First-principles data

[r2SCAN ΔSCF on r2SCAN+rVV10 geometries] H/Ru(0001) (1 ML, fcc hollow), N atom (in C9H24NO3Si, which has no bond to the surface; bonded to 3 H and C; donating an H bond to O) of reacted (3-aminopropyl)triethoxysilane (turned into C9H24NO3Si (with H from the slab, with no bond to the surface)), coverage 0.63 per nm² (remark: not checked against measurements; other products may be lower; a charge-transfer final state, so the main line may lie higher): core-level N 1s binding-energy shift (relative to N bonded to 2 H and C in gaseous APTES, after adding the adsorbate-free surface's work function) = 2.42 eV, final-state (screening) part of the N 1s shift (relative to N bonded to 2 H and C in gaseous APTES, after adding the adsorbate-free surface's work function) = -2.34 eV
[HSE06 ΔSCF on r2SCAN+rVV10 geometries] non-crystalline InGaZnO4 carrying 6.9 OH per nm² of surface, N atom (in C6H18N3Si; bonded to 2 C and Si; accepting an H bond from O; one of 3 alike) of reacted SiH(NMe2)3 (split into C6H18N3Si (on O) and H (on Ga)), coverage 0.86 per nm² (remark: not checked against measurements; one small patch, and a learned potential made the glass; the surface is metastable, as it has a lower form; other products may be lower): core-level N 1s binding-energy shift (relative to N bonded to 2 C and Si in gaseous SiH(NMe2)3) = -0.19 eV
[HSE06 ΔSCF on r2SCAN+rVV10 geometries] α-cristobalite SiO2(101) with 4.9 single silanols per nm², N atom (in a molecule with no bond to the surface; bonded to 2 C and Hf; accepting an H bond from O; one of 4 alike) of intact adsorbed Hf(NEt2)4, coverage 0.61 per nm² (remark: not checked against measurements; at best metastable, as a reacted form is lower): core-level N 1s binding-energy shift (relative to N bonded to 2 C and Hf in gaseous Hf(NEt2)4) = 0.30 eV
[PBEsol ΔSCF on r2SCAN geometries] wurtzite AlN in P63mc, interstitial O, charge -2, atom: N with 4 Al at 1.82 to 1.96 Å, 2.4 Å from the defect (remark: such values missed their lab check): core-level N 1s binding-energy shift (relative to the perfect crystal) = -1.64 eV
[r2SCAN ΔSCF] ordered Hf0.5Zr0.5O2 in Pc, N_{i}, polar orthorhombic phase, Hf and Zr in alternate (001) planes, charge +1, atom: N with 2 O at 1.41 to 1.51 Å, 1 Zr at 2.10 Å and 1 Hf at 2.17 Å, part of the defect (remark: such values missed their lab check): core-level N 1s binding-energy shift (relative to N on O's site at charge -1) = 5.65 eV, initial-state part of the N 1s shift (relative to N on O's site at charge -1) = 5.00 eV, final-state (screening) part of the N 1s shift (relative to N on O's site at charge -1) = 0.65 eV
[PBEsol ΔSCF on r2SCAN geometries] diamond cubic Si in Fd-3m, As on Si's site next to interstitial N, charge 0, atom: N with 3 Si at 1.71 to 1.80 Å, part of the defect (remark: such values missed their lab check; one k-point can split like atoms by about 0.3 eV): core-level N 1s binding-energy shift (relative to N on Si's site at charge -1) = -0.52 eV
[RPBE ΔSCF on r2SCAN+rVV10 geometries] bare Mo(110) surface, N atom (bonded to 2 C and Ti, and to Mo of the surface; one of 3 alike) of intact adsorbed Ti(NMe2)4, coverage 0.89 per nm² (remark: not checked against measurements): core-level N 1s binding-energy shift (relative to N bonded to 2 C and Ti in gaseous Ti(NMe2)4, after adding the adsorbate-free surface's work function) = 0.32 eV
[RPBE ΔSCF on r2SCAN+rVV10 geometries] bare Ir(111) surface, N atom (in C6H18HfN3; bonded to 2 C and Hf, and to Ir of the surface; one of 2 alike) of the adsorbed product of the step Hf(NMe2)4 → Hf(NMe2)3* + NMe2*, coverage 0.98 per nm² (remark: not checked against measurements; the product may have lower forms): core-level N 1s binding-energy shift (relative to N bonded to 2 C and Hf in gaseous Hf(NMe2)4, after adding the adsorbate-free surface's work function) = 1.08 eV